Calculated properties

clean (10-10)-oriented AlN surface, reaction Al(CH3)3(g) → Al(CH3)2* + CH3* (dissociative adsorption; Al(CH3)2 goes to the N atom and CH3 to the Al atom) at two bonded surface atoms (bare Al and bare N), 1.23 nm² supercell by transition-state theory on HSE06-D3(BJ)//r2SCAN+rVV10 (remark: r2SCAN+rVV10 missed its lab check on barriers) -> log10 k_ads→TS (k in s⁻¹) at 1100 °C 12.0, log10 k_ads→TS (k in s⁻¹) at 1350 °C 12.0, log10 k_ads→TS (k in s⁻¹) at 1600 °C 12.1
sublimation 1/2 Ga2(C2H7N2)2(Me)4(s) → GaC4H13N2(g) (C2H7N2 has SMILES CN(C)[NH-]), molecular solid, space group: P-1, formula units per primitive cell: 1 by r2SCAN-D4//rev-vdW-DF2 (remark: the same calculation in rev-vdW-DF2 missed its lab check on differences between like compounds) -> electronic sublimation energy (no vibrational corrections) 145.3 kJ mol⁻¹, enthalpy of sublimation at 298 K 137.6 kJ mol⁻¹
gas-phase reaction SiPh(OMe)3 → SiHPh(OMe)2 + HCHO by transition-state theory on CCSD(T)//PBE0-D3(BJ) (remark: not checked against measurements) -> log10 k_uni (s⁻¹) in the high-pressure limit at 200 °C -22.5, log10 k_uni (s⁻¹) in the high-pressure limit at 300 °C -16.3, log10 k_uni (s⁻¹) in the high-pressure limit at 400 °C -12.0
wurtzite AlN with In on 8.33% of the cation sites, (0001) film at -3% biaxial strain, one quasi-random Al44In4N48 cell, single domain by r2SCAN+rVV10 (remark: this method missed its lab check) -> piezoelectric modulus d33,f of a laterally clamped film along the surface normal 2.13 pm/V
a-InGaZnO (In:Ga:Zn = 2:1:1), In atom (bonded to 4 O; 2.60 Å from the defect) at interstitial H (charge +1; as a hydroxyl; nearest metals In at 2.6 Å, In at 2.8 Å, In at 2.8 Å, In at 3.0 Å and Ga at 3.1 Å) by HSE06 on r2SCAN geometries (remark: such values missed their lab check, which had only other elements; a learned potential made the glass) -> C_Q(¹¹⁵In) 199 MHz
TiSi2 [Fddd], free-standing 1.98 nm thick (111) film, with a the shortest axis and c the longest, 32 atomic layers, both faces Si-terminated and cut 0.28 Å above the next Si layer by RPBE on rescaled r2SCAN geometries (remark: partly reconstructed from the ideal cut) -> g(EF), electronic density of states per atom at the Fermi level 0.477 states/(eV atom)
product complex for SiCl(CH3)3 + Si(O)(OSiH3)3 → SiCl(CH2)(CH3)2 + Si(OH)(OSiH3)3 in the gas phase, doublet; second reactant: a molecular model of a non-bridging oxygen, which is an Si-O radical; surface modeled: silica by ωB97X-D3(BJ) -> length of the C–H bond that is cleaved in the reaction 3.17 Å, Mayer bond order of the reaction's scissile C–H bond 0.00, oxygen–hydrogen distance for the bond that the reaction forms 0.97 Å, bond order (Mayer) of the O–H bond formed on going from reactants to products 0.91
methyl-functionalized amorphous SiO2 (model of SiOCH) with 2.8 Si-CH3/nm² and 1.4 OH/nm², reaction O-H* + EtI → O-C2H5* + HI (EtI = iodoethane), lateral cell area 1.45 nm², under 10 Pa of gas by transition-state theory on HSE06-D3(BJ)//r2SCAN+rVV10 (remark: r2SCAN+rVV10 missed its lab check on sticking probabilities; one patch of a glass that a learned potential made; the slab may have a lower form) -> kB T² d ln k/dT for the reaction from the adsorbed state at 250 °C 2.27 eV, log10 of the first-order rate constant for reaction of the adsorbed species, in s⁻¹, at 250 °C -8.9, log10(k_rev/s⁻¹) at 250 °C -3.8, log10 γ (γ = reaction probability per collision) at 250 °C -19.8
gas-phase reaction Hf(MeCp)(NEt2)3 → Hf(MeCp)(NEt2)2 + NEt2 by ωB97M-V//PBE0-D3(BJ) (remark: not checked against measurements) -> bond dissociation enthalpy at 298 K 374.6 kJ mol⁻¹, Gibbs free energy change of the reaction at 298 K and 1 bar 306 kJ mol⁻¹, Gibbs free energy change of the reaction at 500 K and 1 bar 261 kJ mol⁻¹, Gibbs free energy change of the reaction at 700 K and 1 bar 217 kJ mol⁻¹
gaseous Me-amd⁺, rearranged, cation of: the neutral radical of the N,N'-dimethylacetamidinato ligand by ωB97M-V//ωB97X-D3(BJ) -> multiplicity of the electronic ground state 1
reaction Al(CH3CH(CH2)CH3)* + H* → Al* + CH3CH(CH3)CH3* on Al-terminated Al3Ta(110) by rev-vdW-DF2 -> length of the breaking Al-C bond in the transition state 2.24 Å, length of the forming C-H bond in the transition state 1.50 Å, magnitude of the imaginary frequency at the transition state in the rigid-slab approximation 1300 cm^-1, E_ZPE(TS) − E_ZPE(IS) -0.01 eV
thermal ALD of CoAl on Al/Co-terminated CoAl(110) from CoCp2, then Al(C2H5)3, doses: 10 Pa for 2 s then 100 Pa for 10 s, with 5 s purges by a mean-field microkinetic model on RPBE//rev-vdW-DF2 (worse than guessing on published processes) (remark: this model missed its lab check; the model has no sink for the precursor's carbon, so any that stays limits growth; no growth of CoAl, with solid C favoured; that may be false, as this functional puts deposition too far uphill) -> net Al GPC at 400 °C 0.00 atoms/nm², net Co GPC at 400 °C 0.00 atoms/nm²
intermediate in the aqueous oxidation of the Si-Si bond of SiH2(OH)-Si(SiH3)2GeH3 (a cluster model of SiGe) by HO2⁻, 3 further explicit waters, etchant at 1 mol/L, multistep oxidation; at this point: adduct by B3LYP-D4/C-PCM -> Si–Si distance to the leaving group 2.400 Å
non-crystalline RuO2 skin on Ru(0001) carrying 3.8 OH groups per nm² (native oxide of ruthenium, modelled), HfCl4 adsorbed on a full inhibitor layer of acetylacetone (enol) (bound by Hacac + OH* → C5H7O2* + H2O; 2.5 per nm²), less one molecule per cell,, lateral cell area 1.57 nm², under 10 Pa of gas by transition-state theory on rev-vdW-DF2//r2SCAN+rVV10 (remark: not checked against measurements; its electronic state is in doubt; one patch of a glass that a learned potential made; with estimated vibrations) -> log10 of the equilibrium fractional coverage of the molecular (non-dissociated) precursor state at 250 °C, ignoring its reactions -0.1
Ir_Cu in Cu(111) (site depth 4.1 Å) by rev-vdW-DF2 -> vertical position of Ir above the clean surface's outermost atoms -4.11 Å, off-site relaxation distance of iridium 0.04 Å, shortest Ir–Cu distance 2.58 Å, q_Bader(Ir) -0.57 e, maximal displacement magnitude among host atoms 0.06 Å
the gas-phase protolysis TaF5 + N2H4 → Ta(NH2NH)F4 + HF by r2SCAN-D4//ωB97X-D3(BJ) (remark: the same calculation in ωB97M-V missed its lab check on transition metals' reaction enthalpies) -> H(products) − H(reactants) at 298 K 31.0 kJ mol⁻¹